| Crystal | Space group | Theory | Formation energy [eV per atom] |
|---|---|---|---|
| hexagonal VLiTe₂ | P6₃/mmc | PET-MAD-S 1.6 (machine-learned potential) | -0.61 |